Relaxed structures from a DFT study of these cases:
- an O vacancy with 2 N in place of 2 O beside it near the interface of Al2O3 on Si(001)
- an O vacancy near the interface of Al2O3 on Si(001)

They can include metastable forms and reference structures, such as a clean host or a free molecule. Learned potentials proposed many of the starting structures, and made any amorphous part.

A periodic cell (Al54H4N2O90Si104, charge -1, net moment 1 μB), relaxed in r2SCAN:
254
Lattice="10.8885 0 0 0 10.8885 0 0.0498 0.3116 31.9149" pbc="T T T"
O 1.431 4.229 0.045
O 4.025 7.091 0.097
Si 8.364 2.576 0.537
Si 0.227 5.29 0.527
Si 5.1 5.922 0.526
Si 6.003 10.423 0.492
Si 7.729 8.751 0.628
Si 10.694 0.44 0.657
Si 2.551 3.176 0.683
Si 3.034 8.255 0.7
Si 6.866 1.329 1.831
Si 1.379 6.955 1.795
Si 6.798 6.966 1.834
Si 1.424 1.537 1.949
Si 9.556 4.156 1.869
Si 9.494 9.688 1.857
Si 4.099 4.329 1.962
Si 4.307 9.668 1.993
Si 5.507 2.827 3.135
Si 2.833 0.141 3.223
Si 8.195 5.577 3.152
Si 0.027 8.303 3.156
Si 8.206 0.12 3.331
Si 10.887 2.841 3.313
Si 2.703 5.645 3.294
Si 5.534 8.255 3.367
Si 6.849 4.199 4.529
Si 9.553 6.942 4.545
Si 1.412 9.655 4.539
Si 4.151 1.523 4.583
Si 1.379 4.232 4.628
Si 9.561 1.48 4.673
Si 4.1 6.937 4.663
Si 6.88 9.627 4.692
Si 5.486 5.536 5.937
Si 0.067 0.102 5.953
Si 5.486 0.141 5.971
Si 2.765 2.857 5.951
Si 8.182 2.87 5.963
Si 0.014 5.595 5.955
Si 2.74 8.313 5.969
Si 8.241 8.262 5.998
Si 1.413 1.475 7.316
Si 6.842 1.5 7.34
Si 4.13 4.199 7.313
Si 9.555 4.221 7.319
Si 1.39 6.941 7.33
Si 6.844 6.896 7.318
Si 9.604 9.639 7.328
Si 4.112 9.661 7.322
Si 2.756 0.113 8.691
Si 8.232 0.122 8.666
Si 0.028 2.833 8.663
Si 5.463 2.847 8.694
Si 2.773 5.562 8.664
Si 8.202 5.557 8.694
Si 0.048 8.296 8.707
Si 5.482 8.28 8.663
Si 4.112 1.464 10.043
Si 1.406 4.188 10.007
Si 6.847 4.189 10.047
Si 4.132 6.915 10.043
Si 9.554 6.944 10.041
Si 6.862 9.647 10.011
Si 9.577 1.467 10.065
Si 1.4 9.65 10.077
Si 0.047 5.567 11.339
Si 5.519 0.124 11.37
Si 2.715 2.792 11.387
Si 8.169 2.799 11.411
Si 5.526 5.576 11.406
Si 2.768 8.273 11.405
Si 8.203 8.307 11.412
Si 0.041 10.999 11.465
Si 4.163 4.121 12.647
Si 9.553 4.219 12.658
Si 1.377 6.904 12.742
Si 4.171 9.647 12.7
Si 6.846 1.42 12.829
Si 6.862 6.966 12.805
Si 9.53 9.656 12.829
Si 1.385 1.469 12.859
Si 2.809 5.47 13.938
Si 5.44 2.798 14.125
Si 10.768 2.872 14.107
Si 8.273 5.553 14.081
Si 10.895 8.252 14.144
Si 5.504 8.372 14.145
Si 2.885 10.966 14.127
Si 8.173 10.969 14.281
Si 1.448 4.144 15.298
Si 6.869 4.186 15.334
Si 4.119 6.846 15.265
Si 1.446 9.612 15.419
Si 4.214 1.415 15.622
Si 9.416 1.6 15.637
Si 9.564 6.879 15.579
Si 6.759 9.673 15.724
Si 0.489 0.599 16.428
Si 2.23 2.3 16.543
Si 5.701 5.727 16.599
Si 0.429 5.701 16.683
Si 2.645 8.001 16.656
Si 7.905 7.972 16.926
Si 5.853 0.542 17.199
O 6.775 6.802 17.275
O 1.49 6.9 17.384
Si 8.005 1.86 17.684
H 4.924 5.078 17.671
O 3.65 8.521 17.775
H 0.191 0.318 17.86
O 0.261 4.963 18.147
O 2.215 2.583 18.194
O 7.582 3.318 18.275
O 8.546 8.514 18.294
N 5.353 0.26 18.795
N 8.557 0.941 19.045
Al 1.728 1.1 19.213
O 1.85 10.274 19.186
Al 0.999 3.729 19.257
Al 1.196 6.368 19.291
Al 3.843 8.458 19.47
O 0.318 2.118 19.596
O 2.359 4.921 19.62
Al 6.879 0.787 19.734
O 5.503 7.759 19.726
O 5.395 4.838 19.85
O 7.877 5.457 19.838
O 10.375 6.956 19.801
Al 9.275 8.411 19.847
Al 7.194 3.694 20.034
O 2.186 7.726 19.95
Al 6.349 6.273 20.112
Al 9.695 1.608 20.384
Al 1.285 9.222 20.412
Al 4.451 0.371 20.463
O 2.918 1.326 20.47
O 6.176 2.265 20.463
Al 9.468 5.572 20.523
O 10.918 4.558 20.586
Al 3.843 4.654 20.573
O 10.42 9.485 20.593
O 4.246 9.522 20.821
O 8.754 3.008 20.96
O 7.96 8.246 21.045
Al 6.087 8.877 21.08
O 6.676 10.578 21.07
O 10.479 0.861 21.845
O 3.946 3.397 21.834
O 6.201 6.598 21.864
O 3.428 5.779 21.959
Al 2.966 1.89 22.143
O 6.812 4.077 22.093
O 4.671 1.012 22.204
Al 5.694 2.589 22.234
O 1.463 9.424 22.17
O 9.195 5.427 22.274
O 1.463 3.191 22.389
Al 10.745 4.303 22.368
Al 10.559 10.016 22.43
Al 8.288 3.132 22.794
Al 4.725 6.586 22.8
Al 8.226 8.383 22.83
O 7.264 1.691 22.931
Al 2.404 4.631 22.904
O 6.242 9.054 22.907
Al 6.761 10.9 22.876
O 10.05 8.258 23.037
Al 7.233 5.542 23.122
O 0.896 5.605 23.085
O 8.428 10.165 23.228
O 2.068 0.945 23.335
O 3.994 8.04 23.346
Al 0.356 1.684 23.424
O 10.007 3.008 23.362
Al 2.469 8.872 23.46
Al 0.079 6.985 23.893
O 7.781 7.096 23.964
O 5.314 2.84 24.068
O 5.498 5.666 24.063
O 10.71 10.858 24.161
O 7.963 4.312 24.305
Al 5.024 9.228 24.334
O 3.035 4.19 24.471
O 5.807 10.862 24.518
O 1.454 7.928 24.563
Al 4.788 4.302 24.797
O 3.226 9.841 24.783
Al 9.131 10.491 24.831
Al 2.135 0.507 25.096
Al 5.1 1.451 25.075
O 1.015 2.067 25.331
O 10.293 6.152 25.306
Al 8.877 5.081 25.552
Al 7.435 7.681 25.617
O 3.455 1.618 25.659
O 5.753 8.304 25.681
O 8.587 9.047 25.712
Al 2.306 3.175 25.828
O 8.568 0.603 26.197
Al 2 8.483 26.197
O 1.396 10.256 26.416
O 7.754 6.124 26.45
O 5.866 2.024 26.585
O 4.534 4.413 26.555
O 1.862 4.921 26.604
O 9.88 4.263 26.8
O 3.472 7.48 26.766
Al 0.28 5.767 26.897
Al 3.403 5.751 27.088
Al 7.361 1.39 27.169
O 0.795 7.545 27.167
Al 5.22 8.139 27.437
Al 8.238 9.774 27.371
O 2.766 2.904 27.717
Al 4.737 2.89 27.692
O 7.264 8.321 27.725
Al 0.396 10.901 27.729
Al 9.676 3.016 27.978
O 9.943 9.75 27.981
O 7.967 2.68 28.156
Al 7.629 6.617 28.175
O 7.062 10.918 28.226
O 10.606 1.551 28.331
O 5.665 6.565 28.275
O 4.687 9.451 28.389
O 9.442 6.919 28.546
Al 10.653 8.155 28.481
O 0.507 5.258 28.679
O 4.435 1.374 28.795
Al 1.908 4.224 28.805
Al 2.706 1.567 28.938
O 3.319 5.309 28.865
O 1.799 10.965 28.912
O 5.611 3.789 28.976
Al 5.463 10.78 29.121
O 7.965 5.249 29.297
Al 5.011 5.413 29.419
Al 7.3 3.656 29.524
Al 9.817 5.436 29.617
O 9.895 3.539 29.678
O 1.639 2.728 29.857
O 0.594 8.585 29.881
Al 10.852 2.102 30.16
Al 1.418 9.959 30.354
O 5.709 10.923 30.843
O 0.405 0.447 31.01
O 5.541 5.565 31.035
O 7.533 3.163 31.147
O 10.286 6.026 31.176
H 8.186 8.682 31.156
H 3.405 2.857 31.515
O 2.626 9.632 31.496
O 9.783 1.988 31.869

A periodic cell (Al54H4N2O90Si104, charge -2), relaxed in r2SCAN:
254
Lattice="10.8885 0 0 0 10.8885 0 0.0498 0.3116 31.9149" pbc="T T T"
O 1.443 4.262 0.043
O 4.055 7.119 0.089
Si 8.378 2.594 0.549
Si 0.23 5.311 0.518
Si 5.112 5.931 0.51
Si 6.017 10.45 0.487
Si 7.756 8.788 0.625
Si 10.706 0.455 0.672
Si 2.569 3.212 0.668
Si 3.053 8.277 0.687
Si 6.881 1.357 1.84
Si 1.395 6.985 1.783
Si 6.821 6.992 1.812
Si 1.45 1.571 1.937
Si 9.575 4.182 1.874
Si 9.51 9.719 1.877
Si 4.114 4.362 1.965
Si 4.323 9.699 1.982
Si 5.538 2.875 3.137
Si 8.227 5.624 3.148
Si 2.868 0.189 3.216
Si 0.064 8.345 3.158
Si 8.233 0.166 3.341
Si 0.035 2.883 3.31
Si 2.728 5.693 3.292
Si 5.568 8.296 3.352
Si 6.882 4.254 4.531
Si 9.588 6.991 4.545
Si 1.448 9.71 4.535
Si 4.185 1.574 4.581
Si 1.41 4.283 4.627
Si 9.596 1.533 4.673
Si 4.133 6.992 4.657
Si 6.909 9.672 4.691
Si 2.809 2.921 5.949
Si 5.527 5.604 5.937
Si 0.112 0.167 5.952
Si 5.53 0.204 5.97
Si 8.229 2.934 5.964
Si 0.057 5.656 5.958
Si 8.287 8.325 5.996
Si 2.787 8.382 5.967
Si 1.459 1.547 7.314
Si 6.889 1.567 7.341
Si 4.173 4.27 7.311
Si 9.599 4.289 7.324
Si 1.438 7.011 7.327
Si 6.891 6.969 7.319
Si 4.157 9.736 7.324
Si 9.653 9.709 7.326
Si 2.815 0.204 8.693
Si 8.288 0.196 8.668
Si 0.086 2.915 8.666
Si 5.524 2.937 8.69
Si 2.827 5.645 8.666
Si 8.257 5.641 8.697
Si 0.108 8.378 8.703
Si 5.536 8.365 8.664
Si 4.172 1.571 10.041
Si 1.456 4.284 10.016
Si 4.193 7 10.042
Si 9.619 7.029 10.039
Si 6.92 9.726 10.021
Si 9.631 1.554 10.06
Si 6.897 4.29 10.055
Si 1.468 9.735 10.071
Si 0.11 0.201 11.446
Si 5.59 0.242 11.359
Si 2.796 2.921 11.393
Si 8.242 2.914 11.403
Si 0.111 5.674 11.36
Si 5.59 5.687 11.429
Si 2.844 8.364 11.403
Si 8.261 8.372 11.417
Si 4.214 4.271 12.69
Si 9.6 4.34 12.678
Si 4.267 9.743 12.677
Si 1.459 1.581 12.814
Si 6.905 1.565 12.816
Si 1.463 7.007 12.758
Si 9.606 9.726 12.795
Si 6.948 7.045 12.86
Si 2.946 0.178 14.049
Si 2.891 5.63 14.029
Si 5.508 2.951 14.139
Si 10.879 3.004 14.064
Si 0.067 8.332 14.137
Si 8.269 0.204 14.195
Si 8.324 5.616 14.187
Si 5.626 8.53 14.158
Si 1.514 4.247 15.336
Si 4.219 7.082 15.323
Si 1.491 9.764 15.332
Si 4.239 1.518 15.532
Si 9.531 1.693 15.52
Si 6.905 4.26 15.534
Si 9.684 6.946 15.624
Si 6.929 9.862 15.715
Si 0.584 0.741 16.388
Si 2.328 2.394 16.556
Si 2.654 8.216 16.646
Si 5.806 6.006 16.663
Si 0.565 5.794 16.804
Si 8.133 8.184 16.94
Si 7.756 2.537 16.974
Si 5.884 0.737 17.1
O 1.576 7.055 17.137
O 6.944 7.067 17.243
H 0.322 0.35 17.767
H 5.066 5.463 17.815
O 3.399 8.846 17.917
O 2.469 2.725 18.121
O 0.476 5.049 18.283
O 8.85 8.701 18.294
O 8.244 3.207 18.445
N 5.455 0.428 18.704
N 8.75 0.634 19.206
Al 1.369 3.616 19.166
Al 9.546 9.939 19.359
O 0.575 10.026 19.411
O 0.294 2.188 19.457
O 2.692 4.886 19.492
Al 3.692 8.274 19.512
Al 9.408 2.254 19.552
Al 7.021 0.711 19.701
O 5.367 7.641 19.66
O 7.868 5.636 19.778
Al 1.242 5.985 19.823
O 5.554 4.693 19.865
O 2.156 7.542 20.025
Al 4.381 0.254 20.223
Al 0.956 0.688 20.234
Al 7.314 3.884 20.16
Al 6.274 6.266 20.153
O 10.653 6.984 20.174
O 6.566 2.268 20.408
O 2.693 0.867 20.518
Al 0.658 8.55 20.509
Al 3.973 4.478 20.585
Al 8.971 6.705 20.683
O 4.218 9.459 20.692
O 0.7 4.481 20.764
O 8.985 3.323 20.939
Al 5.979 8.783 21.046
O 9.818 9.262 20.972
O 6.739 10.398 20.951
O 7.701 7.892 21.136
O 4.068 3.023 21.521
O 0.119 0.683 21.797
O 5.895 6.432 21.885
O 4.846 0.816 21.996
Al 10.307 4.437 22.003
Al 5.749 2.486 22.072
O 6.85 4.028 22.105
O 3.315 5.437 22.051
O 1.213 9.07 22.115
Al 3.092 1.527 22.17
O 9.028 5.692 22.16
Al 10.47 9.923 22.507
O 1.754 2.659 22.643
Al 8.11 8.365 22.85
Al 6.602 10.827 22.762
O 7.245 1.621 22.904
Al 8.257 3.051 22.872
Al 2.074 4.418 22.882
Al 4.46 6.499 22.861
O 6.096 8.997 22.867
O 0.636 5.444 23.111
Al 7.074 5.537 23.141
O 10.031 3.007 23.184
O 3.83 8.059 23.291
O 9.894 8.222 23.274
O 8.25 10.127 23.268
Al 0.359 1.661 23.38
Al 2.373 9.098 23.431
O 2.442 11.081 23.387
O 5.194 2.754 23.946
Al 0.056 6.958 23.944
O 7.609 7.069 23.974
O 5.362 5.614 24.11
O 10.539 10.908 24.097
O 7.984 4.3 24.274
Al 4.953 9.125 24.371
O 2.886 4.165 24.461
O 1.42 7.956 24.546
O 5.686 10.801 24.459
Al 4.634 4.203 24.714
Al 9.011 10.453 24.826
Al 5.113 1.413 25.049
Al 2.24 0.361 25.189
O 1.091 1.912 25.171
O 3.271 9.586 25.157
O 10.268 6.151 25.386
Al 8.873 5.055 25.562
Al 7.387 7.628 25.628
O 3.483 1.571 25.68
O 5.724 8.245 25.725
Al 2.271 3.09 25.797
O 8.499 9.021 25.76
O 8.553 0.59 26.212
Al 2.073 8.449 26.155
O 1.299 10.241 26.408
O 5.885 1.991 26.548
O 4.459 4.277 26.503
O 7.725 6.072 26.457
O 1.807 4.827 26.663
O 9.848 4.189 26.798
O 3.476 7.352 26.801
Al 0.26 5.769 26.942
Al 3.385 5.64 27.073
Al 7.344 1.336 27.188
O 0.84 7.529 27.196
Al 8.194 9.695 27.419
Al 5.161 8.047 27.462
O 2.691 2.795 27.686
Al 4.703 2.804 27.653
Al 0.33 10.855 27.726
O 7.235 8.257 27.811
Al 9.633 2.972 27.995
O 9.899 9.696 28.025
O 7.937 2.612 28.202
Al 7.608 6.556 28.18
O 7.015 10.86 28.227
O 10.58 1.517 28.335
O 5.647 6.467 28.271
O 9.454 6.849 28.508
Al 10.658 8.11 28.489
O 4.656 9.348 28.457
Al 1.869 4.152 28.737
O 0.487 5.218 28.707
O 4.396 1.297 28.759
Al 2.665 1.496 28.928
O 3.304 5.197 28.851
O 1.744 10.903 28.911
O 5.582 3.708 28.964
Al 5.427 10.71 29.126
O 7.95 5.201 29.309
Al 4.98 5.332 29.412
Al 7.266 3.612 29.536
Al 9.803 5.394 29.623
O 9.879 3.5 29.689
O 1.629 2.681 29.859
O 0.538 8.536 29.934
Al 10.844 2.072 30.159
Al 1.375 9.918 30.361
O 5.707 10.936 30.84
O 0.385 0.425 31.025
O 5.51 5.53 31.028
O 7.525 3.164 31.17
O 10.257 6.012 31.18
H 8.233 8.736 31.155
H 3.426 2.911 31.494
O 2.623 9.638 31.478
O 9.793 1.998 31.888

A periodic cell (Al54H4N2O90Si104, charge -2), relaxed in r2SCAN:
254
Lattice="10.8885 0 0 0 10.8885 0 0.0498 0.3116 31.9149" pbc="T T T"
O 1.403 4.193 0.057
O 4.019 7.084 0.092
Si 8.386 2.571 0.518
Si 0.217 5.278 0.519
Si 5.092 5.92 0.541
Si 6.017 10.432 0.497
Si 10.703 0.441 0.616
Si 7.721 8.742 0.638
Si 2.54 3.163 0.691
Si 3.027 8.253 0.687
Si 6.866 1.345 1.822
Si 1.367 6.953 1.782
Si 9.494 9.695 1.838
Si 1.409 1.526 1.947
Si 9.54 4.158 1.868
Si 6.778 6.969 1.851
Si 4.077 4.33 1.969
Si 4.296 9.673 1.978
Si 5.487 2.826 3.133
Si 0.007 8.3 3.145
Si 2.814 0.131 3.219
Si 8.171 5.571 3.157
Si 8.195 0.122 3.317
Si 10.865 2.835 3.306
Si 2.675 5.645 3.295
Si 5.508 8.263 3.369
Si 6.815 4.201 4.535
Si 9.524 6.946 4.542
Si 1.381 9.654 4.535
Si 4.121 1.525 4.577
Si 1.345 4.233 4.625
Si 9.531 1.484 4.669
Si 4.066 6.945 4.66
Si 6.855 9.639 4.685
Si 0.029 0.102 5.95
Si 2.727 2.856 5.947
Si 5.444 5.542 5.938
Si 5.45 0.146 5.967
Si 8.145 2.866 5.964
Si 10.863 5.594 5.954
Si 2.701 8.315 5.968
Si 8.203 8.266 5.995
Si 1.365 1.48 7.314
Si 6.795 1.504 7.343
Si 4.079 4.208 7.312
Si 9.506 4.225 7.319
Si 1.345 6.946 7.327
Si 6.796 6.907 7.319
Si 9.559 9.646 7.329
Si 4.067 9.671 7.317
Si 2.703 0.117 8.688
Si 8.174 0.119 8.671
Si 10.861 2.836 8.665
Si 5.413 2.861 8.69
Si 2.715 5.566 8.668
Si 8.147 5.56 8.694
Si 5.425 8.29 8.664
Si 10.887 8.296 8.704
Si 4.05 1.486 10.029
Si 1.331 4.206 10.015
Si 4.069 6.927 10.042
Si 9.5 6.945 10.036
Si 6.801 9.646 10.026
Si 9.503 1.478 10.065
Si 6.78 4.209 10.056
Si 1.344 9.652 10.075
Si 5.446 0.148 11.358
Si 2.655 2.817 11.374
Si 8.098 2.82 11.42
Si 5.461 5.606 11.419
Si 10.851 5.573 11.367
Si 2.693 8.261 11.414
Si 8.138 8.281 11.416
Si 10.851 10.995 11.446
Si 4.073 4.172 12.648
Si 9.449 4.244 12.704
Si 4.108 9.653 12.672
Si 1.297 1.492 12.803
Si 6.748 1.46 12.828
Si 1.294 6.902 12.775
Si 9.462 9.631 12.814
Si 6.819 6.953 12.853
Si 2.713 5.472 13.992
Si 2.76 10.97 14.031
Si 5.334 2.865 14.121
Si 10.708 2.881 14.084
Si 5.476 8.427 14.129
Si 8.167 5.522 14.216
Si 10.787 8.228 14.178
Si 8.089 10.967 14.218
Si 4.066 6.932 15.213
Si 1.342 4.121 15.356
Si 1.337 9.665 15.354
Si 4.019 1.45 15.487
Si 9.346 1.564 15.543
Si 6.729 4.151 15.539
Si 9.493 6.856 15.691
Si 6.719 9.742 15.739
Si 0.334 0.548 16.491
Si 2.087 2.234 16.597
Si 5.558 5.858 16.645
Si 2.582 8.089 16.561
Si 0.44 5.72 16.8
Si 5.65 0.684 17.036
Si 7.551 2.425 16.985
Si 7.851 8.036 17.009
O 1.477 6.974 17.107
O 6.643 6.924 17.334
H 4.73 5.311 17.742
O 3.523 8.649 17.744
H 10.817 10.939 17.817
O 2.248 2.508 18.177
O 0.415 4.976 18.273
O 8.496 8.526 18.4
O 8.023 3.056 18.473
N 5.003 0.489 18.598
Al 1.171 3.465 19.237
O 1.646 10.199 19.3
N 8.226 0.432 19.409
O 10.888 2.032 19.431
Al 3.694 8.265 19.411
Al 3.353 11.022 19.45
O 2.602 4.677 19.545
Al 9.094 2.007 19.62
Al 6.452 0.718 19.81
O 7.87 5.703 19.8
Al 1.231 5.924 19.752
Al 8.735 9.625 19.778
O 5.524 4.84 19.892
O 2.242 7.423 19.879
O 5.298 7.818 19.96
Al 6.292 6.41 20.146
O 10.756 7.115 20.081
Al 7.204 3.89 20.21
Al 0.802 0.625 20.267
Al 0.948 8.688 20.271
O 6.284 2.324 20.515
O 3.834 9.681 20.482
O 10.367 9.793 20.515
O 2.538 1.217 20.612
Al 3.967 4.412 20.578
Al 9.122 6.676 20.59
O 0.527 4.467 20.692
O 8.797 3.186 20.933
O 8.294 8.238 21.027
O 6.301 10.451 21.149
Al 5.198 9.068 21.459
O 4.092 3.069 21.688
O 0.148 0.824 21.896
O 6.218 6.623 21.908
O 3.479 5.463 22.025
O 1.348 9.108 21.981
O 6.871 4.14 22.114
Al 10.482 4.551 22.15
O 9.169 5.756 22.123
Al 3.143 1.571 22.257
Al 5.759 2.618 22.288
Al 10.727 10.018 22.471
O 3.877 8.139 22.554
Al 4.639 6.586 22.72
O 1.832 2.745 22.818
Al 8.33 3.123 22.77
Al 8.386 8.405 22.804
O 4.847 1.048 22.911
Al 6.646 10.921 22.898
O 7.339 1.694 22.951
Al 2.321 4.454 22.969
O 0.853 5.505 23.093
Al 7.214 5.638 23.133
O 5.949 9.197 23.143
O 10.096 3.112 23.187
O 10.137 8.323 23.157
O 8.315 10.143 23.196
Al 2.567 9.128 23.259
O 2.386 11.037 23.354
Al 0.397 1.754 23.452
Al 0.264 7.033 23.906
O 7.796 7.193 23.935
O 5.521 3.123 24.104
O 5.452 5.883 24.114
O 10.598 10.95 24.12
O 8.118 4.434 24.221
O 1.681 7.978 24.444
O 3.075 4.285 24.552
Al 5.263 9.439 24.748
Al 5.22 1.564 24.833
Al 4.823 4.473 24.847
Al 9.031 10.568 24.788
O 6.156 10.96 24.89
O 3.513 9.556 25.013
Al 2.32 0.409 25.114
O 1.143 1.945 25.245
O 10.415 6.227 25.33
O 3.569 1.625 25.477
Al 9.007 5.134 25.528
Al 7.543 7.691 25.597
O 8.577 9.123 25.747
Al 2.41 3.104 25.77
O 5.905 8.28 25.879
Al 2.261 8.472 26.096
O 8.705 0.723 26.187
O 7.851 6.152 26.43
O 1.528 10.236 26.353
O 5.896 2.114 26.507
O 4.625 4.476 26.602
O 1.908 4.862 26.71
O 9.966 4.254 26.761
O 3.621 7.426 26.836
Al 7.356 1.391 27.047
Al 0.336 5.819 26.967
Al 3.454 5.727 27.134
O 0.997 7.571 27.125
Al 8.319 9.773 27.431
O 2.876 2.818 27.623
Al 5.312 8.079 27.578
Al 0.486 10.891 27.623
Al 4.843 2.909 27.668
Al 9.715 2.955 27.88
O 10.061 9.738 27.935
O 7.449 8.33 27.954
O 8.012 2.654 28.093
O 10.714 1.539 28.242
Al 7.759 6.607 28.177
O 7.108 10.939 28.163
O 5.809 6.533 28.356
O 9.659 6.807 28.36
Al 10.791 8.144 28.407
O 4.765 9.414 28.481
Al 1.992 4.175 28.684
O 0.62 5.236 28.73
O 4.527 1.361 28.774
Al 2.799 1.519 28.883
O 3.413 5.239 28.89
O 1.857 10.931 28.867
O 5.716 3.766 28.985
Al 5.553 10.784 29.116
O 8.088 5.246 29.289
Al 5.101 5.366 29.446
Al 7.42 3.636 29.476
O 9.946 3.481 29.601
Al 9.927 5.383 29.581
O 1.732 2.696 29.776
O 0.615 8.553 29.882
Al 0.056 2.079 30.063
Al 1.436 9.946 30.313
O 5.78 10.947 30.841
O 0.427 0.452 30.965
O 7.584 3.166 31.117
O 5.571 5.538 31.079
O 10.284 6.001 31.161
H 8.164 8.665 31.165
H 3.391 2.836 31.528
O 2.622 9.634 31.487
O 9.799 1.987 31.862
